DFT results

1. orthorhombic Sr2AgGeSi2 (Fmmm, orthorhombic), neutral Ge-on-Si antisite defect (GeSi), supercell size: 24 atoms: rMS-RPBEl N(E) within ~0.4 eV of EF 0.209 states/eV per atom
2. SrAl12 (C2/m), Ge substituting for Al (site 3 of 3), 1 in 24: r2SCAN+SOC N(E) within ~0.4 eV of EF 0.391 states/eV per atom
3. hexagonal Ta9Ni2S6 (P-62m, hexagonal), Se-for-S substitution (SeS) (4-fold site), 8.33% Se-doped: HSE N(E) within ~0.4 eV of EF 0.311 states/eV per atom
4. rhombohedral WV3SeTe7 (R3m, rhombohedral), neutral Se-on-Te antisite defect (Se_{Te}) (site 7 of 7), supercell size: 36 atoms: GGA-PBEsol N(E) within ~0.4 eV of EF 0.442 states/eV per atom, spin polarisation near the Fermi level -16.38 %, total spin magnetic moment of the cell 8.26 μB, largest local spin magnetic moment μ_spin 1.260 μB